rev-vdW-DF2 predicts that Ir(211) with adsorbed cyclo-CCCHCHCHCH has a minimum adsorbate–surface C–Ir distance of 2.03 Å and a longest C–C bond in the adsorbed species of 1.44 Å. rev-vdW-DF2 predicts that cyclo-CCCH$_2$CCCHCHCH adsorbed on the Al/Ir-terminated IrAl(110) surface has a minimum adsorbate–surface C–Ir distance of 2.09 Å, a minimum adsorbate–surface C–Al distance of 2.18 Å and a longest C–C bond in the adsorbed species of 1.55 Å.